compound; symmetry; system; functional; result
Mg2CdZn2Te5; I-4m2, No. 119; -; PBE0-1/3+SOC; computed smallest valence-to-conduction band gap at the same k-point 3.182 eV
InAl3As4; P-43m, No. 215; uniaxial [001] strain of +1.6%; PBEsol; "E_strained − E_unstrained 1.249 meV atom⁻¹; axial stress under uniaxial loading (tensile positive) 1.069 GPa"